DFT results

At the HSE06+D3(BJ) level, C3H3ClN2O3 (P21/m) shows a calculated band gap of 4.3 eV. According to mBEEF, Sn2CuNi8Co (P3m1, trigonal) has a calculated band gap of 0.0 eV. According to r2SCAN+D3(BJ), C28H10F8Se4 (P21/c, monoclinic) has a calculated band gap of 1.6 eV. According to rev-vdW-DF2, an ultrathin sheet of SnGeBi4Se8 (isotropic in-plane strain of +4%) has a calculated band gap of 0.0 eV. According to HSE, SrTaAsO6 (P312) has a calculated band gap of 4.4 eV. At the HSEsol level, Al6Rh2NiCo2Ru (Pmm2, orthorhombic) shows a calculated band gap of 0.0 eV. According to vdW-DF-C09, Cs4HClBr2 (P2/m) has a calculated band gap of 3.5 eV. At the PBEsol+DMFT level, MnAu6Ag2 (C2/m) (-1.2% biaxial strain in the (100) plane) shows a calculated band gap of 0.0 eV.